Computed values

| Compound | System | Functional | Remark | Result |
|---|---|---|---|---|
| reaction Ru(CH2CHCHCH2)(PhEt)* → Ru(CH2CHCCH2)(PhEt)* + H* on Ru(10-15) | PhEt: ethylbenzene | harmonic transition-state theory on r2SCAN+rVV10//rev-vdW-DF2 | the same calculation in rev-vdW-DF2 missed its lab check on barriers | 200 °C forward rate constant, log10(k/s⁻¹) 6.5; 300 °C forward rate constant, log10(k/s⁻¹) 7.5; 400 °C forward rate constant, log10(k/s⁻¹) 8.3; log10 of the site-normalized backward rate constant in s⁻¹ at unit coverages, 300 °C -6.5; base-10 logarithm of the reactive sticking coefficient at 300 °C 0.0 |
| the reaction SiSiSi* → Si2* + Si* on Rh(111) | - | harmonic transition-state theory on rev-vdW-DF2 | this method missed its lab check on barriers; an adsorbate's atoms are at most weakly bonded to each other | 200 °C forward rate constant, log10(k/s⁻¹) 11.3; 300 °C forward rate constant, log10(k/s⁻¹) 11.5; 400 °C forward rate constant, log10(k/s⁻¹) 11.7; log10 of the site-normalized backward rate constant in s⁻¹ at unit coverages, 300 °C 10.6 |